* amorphous InGaZnO4 quenched at 3 K/ps, Ga atom (bonded to 4 O at 1.82 to 1.88 Å) (the lower in coupling of 2 such), defect-free quenched configuration #6: r2SCAN with semicore states (remark: such values missed their lab check; a learned potential made the glass; the sign means little, as η is near 1) nuclear quadrupole coupling constant C_Q of ⁷¹Ga 11.4 MHz
* extra O atom at an interstitial site near the amorphous HfO2/amorphous Al2O3 interface, d = 5.1 Å from interface 2 into a-Al2O3, bonding: 2 O (q = +2), 3 Al (q = -2): TASK (remark: one site in one model; shallow levels aren't counted; includes a wider rearrangement of the stack; the defect moves or rebonds away from this site; its depth differs with its charge) equilibrium trap charge state with EF at Ev of a-HfO2 2 e, stable charge state at the CBM of amorphous HfO2 -2 e
* amorphous In-Ga-Zn oxide (In:Ga:Zn = 10:1:1), O atom (bonded to 2 In, 1 Ga and 1 Zn; to 3 In and 1 Ga without the defect; 2.74 Å from the defect) at interstitial H (charge -1; as H on metal; nearest metals In at 1.9 Å, In at 2.1 Å, Ga at 2.3 Å, Ga at 2.6 Å and In at 2.8 Å): LAK on r2SCAN geometries (remark: such values missed their lab check; a learned potential made the glass; usually not the lowest form at this charge; the sign means little, as η is near 1) ¹⁷O QCC (C_Q) -1.75 MHz
* gas-phase dissociation MnCp(CO)(N2)⁺ → MnCp(N2)⁺ + CO: ωB97M-V//ωB97X-D3(BJ) (remark: not checked against measurements; a ground state's spin is unsure) reaction energy for dissociation at 0 K 0.57 eV
* GaN, vacancy–indium complex (Va_Ga–In_Ga), net spin moment: 2 μB for charge -1, 1 μB for charge -2, metastable defect configuration for charge -2: HISS (remark: such values missed their lab check) full width at half maximum of the emission band at 0 K for electron capture at charge -1 0.45 eV, emission FWHM at 0 K for hole capture in charge state -2 0.43 eV
* gaseous PdS, name: palladium monosulfide: G0W0@ωB97X-D3(BJ)//ωB97X-D3(BJ) (remark: not checked against measurements) electron binding energy of occupied level 1, numbered downward from the highest with degenerate levels taken together 8.3 eV, electron binding energy of occupied level 2, numbered downward from the highest with degenerate levels taken together 8.6 eV, electron binding energy of occupied level 3, numbered downward from the highest with degenerate levels taken together 9.4 eV, electron binding energy of occupied level 4, numbered downward from the highest with degenerate levels taken together 9.5 eV, electron binding energy of occupied level 5, numbered downward from the highest with degenerate levels taken together 9.9 eV, electron binding energy of occupied level 6, numbered downward from the highest with degenerate levels taken together 10.2 eV
* W(110) covered by a half-monolayer O adlayer in threefold hollows, (2×1) periodicity, recoil ejection of W from the surface, single MD trajectory, 11.22 eV outward normal recoil of W (10 W-W, 1 W-O surface bonds, depth 1.20 Å below the top atom), cell area 1.13 nm², 0 K: r2SCAN molecular dynamics elevation of W relative to its starting height at an elapsed time of 16.01 fs 0.53 Å, elevation of W relative to its starting height at an elapsed time of 33.68 fs 1.06 Å, elevation of W relative to its starting height at an elapsed time of 51.68 fs 1.55 Å, elevation of W relative to its starting height at an elapsed time of 72.68 fs 2.04 Å, elevation of W relative to its starting height at an elapsed time of 96.68 fs 2.54 Å, elevation of W relative to its starting height at an elapsed time of 123.68 fs 3.02 Å
* α-cristobalite SiO2(101) with a single-silanol density of 4.9 nm⁻², band of the rock of CH3 bonded to Si (mixed with the antisymmetric Si-C stretch of CH3 bonded to Si; the 2nd highest in wavenumber of 3 such; 2 modes per cell) at the reacting site before the step O-SiMe3* + [AlMe2(OiPr)]2 → O-Al2Me3(OiPr)2* + SiMe4 (earlier: SiMe3(NMe2) binds at O-H and loses NMe2 as HNMe2), lateral cell size 1.6 nm²: r2SCAN+rVV10 participation of the named motion in the band 58 %
* beta-Ga2O3 (010) (clean surface), C atom (bonded to H and 2 C; one of 4 alike) of intact adsorbed HfCp(NMe2)3, surface concentration Γ = 0.73 nm⁻²: r2SCAN+rVV10 (remark: the surface is metastable, as it has a lower form; partly dissociated, with a bond stretched by over 18%; a bond of the surface opens) C-H bond distance 1.08 Å, lower end of the C–C bond-length range 1.37 Å, longest C–C bond 1.43 Å, height above the topmost non-hydrogen atom of the adsorbate-free surface 5.4 Å
* MgZn7Se8 (F-43m), Ta on Zn's site, an ordered alloy, on the 4b site with 4 Se neighbours at a mean 2.47 Å: r2SCAN with HSE06 band edges (remark: spin-orbit coupling matters here, and is left out; less sure for a partly filled d or f shell; the host's gap may be too narrow) (1+/2+) charge transition level above the VBM 0.93 eV, (1+/2+) charge transition level below the CBM 1.56 eV
* AlGaSb2 (P-4m2), iridium at the gallium position, ordered alloy: r2SCAN+rVV10 with HSE06 band edges (remark: spin-orbit coupling matters here, and is left out; less sure for a partly filled d or f shell; a lower state may be missing) (0/1+) charge transition level above the VBM 0.45 eV, (0/1+) charge transition level below the CBM 0.65 eV, (1-/0) charge transition level above the VBM 0.79 eV, (1-/0) charge transition level below the CBM 0.31 eV
* monoclinic HfO2 (P21/c), rhodium at the hafnium position, spin-1/2 center with charge -2 and roughly C1 symmetry: PBEsol on HSE06 geometries net spin magnetization summed over all Hf sites 0.03 electrons, net spin magnetization summed over all O sites 0.22 electrons, net spin magnetization summed over all Rh sites 0.75 electrons
* 4H-CSi, complex of a vacant carbon site and vanadium at the silicon position, 4H polytype, charge +2, spin 1/2, on the hexagonal site of C and the quasi-cubic site of Si, about Cs symmetry, nucleus: C with 3 Si at 1.89 to 1.90 Å and 1 V at 2.06 Å, 2.06 Å from the atom with the most spin: r2SCAN on HSE06 geometries spin-up minus spin-down electron count in the atom's Voronoi cell -0.006 electrons
* amorphous In-Ga-Zn-O (In:Ga:Zn = 2:3:1), Ga atom (neighbours O at 1.92, 1.93 and 2.04 Å; H at 1.54 Å; nearest metal Ga at 3.15 Å; 1.54 Å from the defect) at an O vacancy with one H 2.3 Å away (charge 0; as H on metal; the missing O was bonded to 2 Ga and 1 Zn; the metals nearest to the vacant site are Ga at 1.6 Å, Zn at 2.6 Å, Ga at 2.9 Å, Zn at 3.4 Å and Ga at 3.4 Å): LAK on r2SCAN geometries (remark: not checked against measurements; a learned potential made the glass; the isotropic part lacks core polarization; this form is never the stable one in HSE06) isotropic ⁶⁹Ga hyperfine interaction A_iso 143 MHz, ⁶⁹Ga principal hyperfine coupling (smallest in magnitude) 136 MHz, intermediate-magnitude ⁶⁹Ga A-tensor principal component 137 MHz, largest-magnitude principal value of the ⁶⁹Ga hyperfine tensor 155 MHz
* amorphous In-Ga-Zn-O (In:Ga:Zn = 3:1:2), O atom (bonded to 1 In, 1 Ga and 2 Zn; 2.70 Å from the defect) at interstitial H (charge -1; as a hydroxyl; nearest metals Ga at 2.3 Å, Zn at 2.5 Å, In at 2.6 Å, In at 2.8 Å and Zn at 2.8 Å): HSE06 on r2SCAN geometries (remark: such values missed their lab check; a learned potential made the glass; it may ionize in a larger cell; metals trap two of the electrons, and in HSE06 such forms are almost never as stable as charge +1) ¹⁷O QCC (C_Q) -2.70 MHz
* bare (111) slab of bixbyite-phase In2O3, Cl atom (bonded to 2 In of the surface) of reacted SiHCl3 (split into Cl2HSi (on O) and Cl (on In)), surface concentration Γ = 0.56 nm⁻²: r2SCAN+rVV10 (remark: other products may be lower) shortest Cl–In_surf bond distance 2.67 Å, Cl-In bond length to surface (max) 2.71 Å, height above the topmost non-hydrogen atom of the adsorbate-free surface 0.9 Å